DFT results

Within DFT-r2SCAN, Ag3Au3Sn2 in Pmm2, #25 (1/1 superlattice) is found to have an average bond length from Au to its 12 closest atoms of 3.008 Å.

Within DFT-r2SCAN, Cu5Au5Sn2 in P2, #3 (1/1 superlattice) is found to have an average bond length from Au to its 12 closest atoms of 2.838 Å and an average bond length from Cu to its 12 closest atoms of 2.814 Å.